Computed values

According to harmonic transition-state theory on optB88-vdW//rev-vdW-DF2, RuCl(CO)2* dissociation to Ru(CO)2* + Cl* at the (0001) surface of ruthenium (remark: the same calculation in rev-vdW-DF2 missed its lab check on barriers) has a log10 of the forward rate constant in s⁻¹ at 200 °C of 11.5, a log10 of the forward rate constant in s⁻¹ at 300 °C of 11.7, a log10 of the forward rate constant in s⁻¹ at 400 °C of 11.8 and a log10 of the reverse reaction rate per site in s⁻¹ at unit coverages and 300 °C of 9.5.